Simulation summary

According to r²SCAN-D4/SMD//B3LYP-D4, Si–Ge oxidation by HO2⁻(aq) in SiGe modeled as the Si(GeH3)(SiH3)(OH)-GeH3 cluster (multistep oxidation in 1 M etchant with 3 extra explicit solvent waters) (remark: this method missed its lab check) has a Gibbs free energy of the reactant complex relative to the separated reactants at 25 °C of -20.1 kJ mol⁻¹, a ΔG‡(TS1) vs. separated reactants (Si–O formation, 25 °C) of 18.2 kJ mol⁻¹, a free energy ΔG of the reaction intermediate referenced to infinitely separated reactants (adduct, 25 °C) of -7.6 kJ mol⁻¹, a free energy of the second transition state (formation of the Ge-O bond, cleavage of the Si-Ge and O-O bonds and hydrogen transfer) with respect to the isolated reactants at 25 °C of -16.7 kJ mol⁻¹ and a Gibbs free energy change from the separated reactants to the product complex at 25 °C of -442.9 kJ mol⁻¹.

At the LC-ωPBE-D3(BJ)/SMD//B3LYP-D4 level, Ge–O bond cleavage in Ge(OH)3-OSiH3 (a cluster model of SiGe oxide) by aqueous HF2⁻ (with 6 extra explicit water molecules and 1 M etchant, via an associative route) (remark: this method missed its lab check) shows a Gibbs free energy of the reactant complex relative to the separated reactants at 25 °C of 17.2 kJ mol⁻¹, a ΔG‡(TS1) vs. separated reactants (Ge–F formation, 25 °C) of 34.9 kJ mol⁻¹, a free energy ΔG of the reaction intermediate referenced to infinitely separated reactants (adduct, 25 °C) of 18.5 kJ mol⁻¹, a ΔG_TS2 (Ge-O breaking + H transfer, T = 25 °C, relative to the free reactants) of 43.2 kJ mol⁻¹ and a Gibbs free energy change from the separated reactants to the product complex at 25 °C of 6.4 kJ mol⁻¹.

At the r²SCAN-D4/SMD//B3LYP-D4 level, the aqueous oxidation of the Si-P bond of SiH2(OH)-PH2 (a cluster model of phosphorus-doped silicon) by ClO⁻ (multistep oxidation in 1 M etchant with 3 extra explicit solvent waters) (remark: this method missed its lab check) shows a Gibbs free energy of the reactant complex relative to the separated reactants at 25 °C of 9.8 kJ mol⁻¹, a ΔG‡(TS1) vs. separated reactants (Si–O formation, 25 °C) of 31.0 kJ mol⁻¹, a free energy ΔG of the reaction intermediate referenced to infinitely separated reactants (adduct, 25 °C) of 23.3 kJ mol⁻¹, a Gibbs energy of TS II relative to the separated reactants, P–O bond formation, Si–P bond cleavage and O–Cl bond cleavage, 25 °C of 16.9 kJ mol⁻¹ and a Gibbs free energy change from the separated reactants to the product complex at 25 °C of -383.8 kJ mol⁻¹.

According to ωB97M-V/SMD//B3LYP-D4, the wet-etch reaction in which aqueous OH⁻ breaks the Ge-Ge bond of germanium modeled as a Ge(GeH3)(OH)F-GeH3 cluster (with 3 extra explicit water molecules and 1 M etchant, via an associative route) (remark: this method missed its lab check) has a Gibbs free energy of the reactant complex relative to the separated reactants at 25 °C of 4.4 kJ mol⁻¹, a Gibbs free energy of the first transition state (Ge-O bond formation and H transfer) relative to the separated reactants at 25 °C of 24.2 kJ mol⁻¹, a relative Gibbs energy of intermediate 1 (adduct, 25 °C, separated reactants = 0) of -13.0 kJ mol⁻¹, a Gibbs free energy ΔG at 25 °C of the second transition state, in which the Ge–Ge bond breaks, referenced to infinitely separated reactants of 48.0 kJ mol⁻¹, a G_rel of intermediate 2 after bond scission and attachment of a new group to the center (25 °C, reference: separated reactants) of 43.6 kJ mol⁻¹ and a Gibbs free energy of TS3 (H transfer) relative to the separated reactants at 25 °C of 67.0 kJ mol⁻¹.

According to ωB97M-V/SMD//B3LYP-D4, the aqueous Si(SiH3)2(OH)-GeH3 + OH⁻ reaction (Si–Ge cleavage, SiGe cluster model) (with 3 extra explicit water molecules and 1 M etchant, via an associative route) (remark: this method missed its lab check) has a Gibbs free energy of the reactant complex relative to the separated reactants at 25 °C of -17.0 kJ mol⁻¹, a Gibbs free energy of the first transition state (Si-O bond formation and H transfer) relative to the separated reactants at 25 °C of 31.5 kJ mol⁻¹, a relative Gibbs energy of intermediate 1 (adduct, 25 °C, separated reactants = 0) of -0.8 kJ mol⁻¹, a G_rel of intermediate 2 after bond scission and attachment of a new group to the center (25 °C, reference: separated reactants) of -21.7 kJ mol⁻¹, a Gibbs free energy of TS3 (H transfer) relative to the separated reactants at 25 °C of -2.8 kJ mol⁻¹ and a Gibbs free energy change from the separated reactants to the product complex at 25 °C of -82.4 kJ mol⁻¹.

According to PBE0-D3(BJ)/SMD//B3LYP-D4, the aqueous cleavage of the Si-Si bond of SiH(OSiH3)2-SiH3 (a cluster model of silicon's native oxide) by water (helped by NH3) (with 3 extra explicit water molecules and 1 M etchant, via an associative route) (remark: this method missed its lab check) has a Gibbs free energy of the reactant complex relative to the separated reactants at 25 °C of 32.1 kJ mol⁻¹, a Gibbs free energy of the first transition state (Si-O bond formation and H transfer) relative to the separated reactants at 25 °C of 50.3 kJ mol⁻¹, a relative Gibbs energy of intermediate 1 (adduct, 25 °C, separated reactants = 0) of 29.1 kJ mol⁻¹, a Gibbs free energy ΔG at 25 °C of the second transition state, in which the Si–Si bond breaks, referenced to infinitely separated reactants of 50.4 kJ mol⁻¹, a G_rel of intermediate 2 after bond scission and attachment of a new group to the center (25 °C, reference: separated reactants) of 19.1 kJ mol⁻¹ and a Gibbs free energy change from the separated reactants to the product complex at 25 °C of -86.6 kJ mol⁻¹.

At the ωB97M-V/C-PCM//B3LYP-D4 level, acidic hydrolytic cleavage of the Sn-O bond joining SnF3 and OSi(OH)3 by H3O⁺ in aqueous solution, as a cluster model of tin silicate (3 extra explicit H2O, [etchant] = 1 M, hydrolysis pathway) (remark: this method missed its lab check; includes the metal's uptake of water; the metal may hold too few waters; forms with a further bridge, which can be much lower, were left out) shows a Gibbs free energy of the reactant complex relative to the separated reactants at 25 °C of -83.4 kJ mol⁻¹, a Gibbs free energy of activation for Sn–O bond cleavage at 25 °C relative to the separated reactants of -41.8 kJ mol⁻¹ and a Gibbs free energy change from the separated reactants to the product complex at 25 °C of -72.9 kJ mol⁻¹.

According to ωB97M-V/SMD//B3LYP-D4, joint attack of aqueous H3PO4 and H3O⁺ on cluster-modeled low-k organosilicate (Si(OSiH3)(CH3)2-OSiH3) with Si-O bond rupture (3 extra explicit H2O, [preassociated etchant] = 1 M, associative mechanism) (remark: this method missed its lab check) has a Gibbs free energy of the reactant complex relative to the separated reactants at 25 °C of 27.7 kJ mol⁻¹, a Gibbs free energy of the first transition state (Si-O bond formation and H transfer) relative to the separated reactants at 25 °C of 80.9 kJ mol⁻¹, a free energy ΔG of the reaction intermediate referenced to infinitely separated reactants (adduct, 25 °C) of 70.6 kJ mol⁻¹, a ΔG_TS2 (Si-O breaking + H transfer, T = 25 °C, relative to the free reactants) of 71.8 kJ mol⁻¹ and a Gibbs free energy change from the separated reactants to the product complex at 25 °C of 32.3 kJ mol⁻¹.

At the LC-ωPBE-D3(BJ)/SMD//B3LYP-D4 level, Si–O bond cleavage in Si(OH)3-OH by F⁻ in aqueous solution (with 2 extra explicit water molecules and 1 M etchant, via an associative route) (remark: this method missed its lab check) shows a Gibbs free energy of the reactant complex relative to the separated reactants at 25 °C of 2.3 kJ mol⁻¹, a ΔG‡(TS1) vs. separated reactants (Si–F formation, 25 °C) of 27.5 kJ mol⁻¹, a free energy ΔG of the reaction intermediate referenced to infinitely separated reactants (adduct, 25 °C) of 20.1 kJ mol⁻¹, a ΔG_TS2 (Si-O breaking + H transfer, T = 25 °C, relative to the free reactants) of 71.7 kJ mol⁻¹ and a Gibbs free energy change from the separated reactants to the product complex at 25 °C of 19.3 kJ mol⁻¹.

According to LC-ωPBE-D3(BJ)/SMD//B3LYP-D4, the aqueous oxidation of the Si-Sb bond of Si(OH)3-SbH2 (a cluster model of antimony-doped silicon) by H2O2 (multistep oxidation in 1 M etchant with 3 extra explicit solvent waters) (remark: this method missed its lab check) has a Gibbs free energy of the reactant complex relative to the separated reactants at 25 °C of 15.6 kJ mol⁻¹, a free energy ΔG of the reaction intermediate referenced to infinitely separated reactants (adduct, 25 °C) of 78.6 kJ mol⁻¹, a free energy of the second transition state (formation of the Sb-O bond, cleavage of the Si-Sb and O-O bonds and hydrogen transfer) with respect to the isolated reactants at 25 °C of 120.3 kJ mol⁻¹ and a Gibbs free energy change from the separated reactants to the product complex at 25 °C of -416.8 kJ mol⁻¹.

At the PBE0-D3(BJ)/SMD//B3LYP-D4 level, the aqueous-phase reaction of HF2⁻ with the hydrogen-terminated Si9 cluster of Si(100) that cleaves the SiH-Si bond under the surface dimer (with 3 extra explicit water molecules and 1 M etchant, via an associative route) (remark: this method missed its lab check) shows a Gibbs free energy of the reactant complex relative to the separated reactants at 25 °C of 29.9 kJ mol⁻¹, a G_rel of the 1st TS (Si–F formation with 2-fold H transfer, 25 °C, separated reactants as reference) of 74.2 kJ mol⁻¹, a free energy ΔG of the reaction intermediate referenced to infinitely separated reactants (adduct, 25 °C) of 66.9 kJ mol⁻¹, a ΔG(TS2) vs. separated reactants (Si-Si breaks, H transfer, 25 °C) of 113.0 kJ mol⁻¹ and a Gibbs free energy change from the separated reactants to the product complex at 25 °C of -15.9 kJ mol⁻¹.

According to r²SCAN-D4/SMD//B3LYP-D4, the aqueous cleavage of the Si-O bond of Si(OH)-O at a corner of the cube Si8O12, whose other corners bear H (a cluster model of SiO2) by HF (with 3 extra explicit water molecules and 1 M etchant, via an associative route) (remark: this method missed its lab check) has a Gibbs free energy of the reactant complex relative to the separated reactants at 25 °C of 18.9 kJ mol⁻¹, a Gibbs free energy of the first transition state (Si-F bond formation and H transfer) relative to the separated reactants at 25 °C of 52.3 kJ mol⁻¹, a free energy ΔG of the reaction intermediate referenced to infinitely separated reactants (adduct, 25 °C) of 51.3 kJ mol⁻¹, a Gibbs free energy of TS2 (Si–O bond cleavage with 2 H transfers) relative to the separated reactants at 25 °C of 54.8 kJ mol⁻¹ and a Gibbs free energy change from the separated reactants to the product complex at 25 °C of 3.6 kJ mol⁻¹.

At the PBE0-D3(BJ)/SMD//B3LYP-D4 level, SiF3–OSi(OSiH3)3 + H2O (aqueous Si–O cleavage assisted by H3PO4, SiO2 cluster model) (with 3 extra explicit water molecules and 1 M etchant, via an associative route) (remark: this method missed its lab check) shows a Gibbs free energy of the reactant complex relative to the separated reactants at 25 °C of 20.1 kJ mol⁻¹, a relative Gibbs energy of intermediate 1 (adduct, 25 °C, separated reactants = 0) of 6.7 kJ mol⁻¹, a Gibbs free energy change from the isolated reactants to the second transition state (hydrogen transfer) at 25 °C of 11.6 kJ mol⁻¹, a second-intermediate free energy referenced to the free reactants (adduct, 25 °C) of 1.9 kJ mol⁻¹, a Gibbs free energy change at 25 °C on going from the separated reactants to transition state 4 (breaking of the Si-O bond) of 34.2 kJ mol⁻¹ and a Gibbs free energy change from the separated reactants to the product complex at 25 °C of 29.7 kJ mol⁻¹.

At the LC-ωPBE-D3(BJ)/SMD//B3LYP-D4 level, the aqueous oxidation of the Si-Si bond of Si(NH2)3-SiH3 (a cluster model of silicon-rich nitride) by peracetic acid (multistep oxidation in 1 M etchant with 3 extra explicit solvent waters) (remark: this method missed its lab check) shows a Gibbs free energy of the reactant complex relative to the separated reactants at 25 °C of 12.5 kJ mol⁻¹, a ΔG‡(TS1) vs. separated reactants (Si–O formation, 25 °C) of 33.5 kJ mol⁻¹, a free energy ΔG of the reaction intermediate referenced to infinitely separated reactants (adduct, 25 °C) of -18.9 kJ mol⁻¹, a relative free energy of TS2 with respect to the isolated reactants (2 Si-O bonds formed, Si-Si and O-O bonds broken, at 25 °C) of 18.5 kJ mol⁻¹ and a Gibbs free energy change from the separated reactants to the product complex at 25 °C of -601.8 kJ mol⁻¹.

At the r²SCAN-D4/SMD//B3LYP-D4 level, Si–C bond cleavage in the low-k organosilicate cluster model Si(OH)F2–CH3 by F⁻ with NH4⁺ in aqueous solution (3 extra explicit H2O, [preassociated etchant] = 1 M, associative mechanism) (remark: this method missed its lab check) shows a Gibbs free energy of the reactant complex relative to the separated reactants at 25 °C of 9.8 kJ mol⁻¹, a ΔG‡(TS1) vs. separated reactants (Si–F formation, 25 °C) of 28.0 kJ mol⁻¹, a relative Gibbs energy of intermediate 1 (adduct, 25 °C, separated reactants = 0) of 9.6 kJ mol⁻¹, a Gibbs free energy change from the free reactants to the second transition state (formation of the Si–O bond and 2 hydrogen transfers) at 25 °C of 115.8 kJ mol⁻¹, a second-intermediate free energy referenced to the free reactants (adduct, 25 °C) of 104.0 kJ mol⁻¹ and a Gibbs energy ΔG of transition state 3 (involving 2 hydrogen transfers) at 25 °C referenced to the reactants at infinite separation of 114.5 kJ mol⁻¹.

According to PBE0-D3(BJ)/SMD//B3LYP-D4, the aqueous cleavage of the B-O bond of BF2-OSi(OH)3 (a cluster model of borosilicate glass) by HF with H3PO4 (3 further explicit waters, etchant at 1 mol/L, its parts already together, associative path) (remark: this method missed its lab check) has a Gibbs free energy of the reactant complex relative to the separated reactants at 25 °C of 11.7 kJ mol⁻¹, a relative Gibbs energy of intermediate 1 (adduct, 25 °C, separated reactants = 0) of -46.3 kJ mol⁻¹, a second-intermediate free energy referenced to the free reactants (adduct, 25 °C) of -26.9 kJ mol⁻¹ and a Gibbs free energy change from the separated reactants to the product complex at 25 °C of -36.3 kJ mol⁻¹.